With r2SCAN, we obtain for AuPt₃Hf₂ [P4mm] a real permittivity ε′ at 633 nm of 8.3 and an imaginary part of the relative permittivity at 633 nm of 7.5.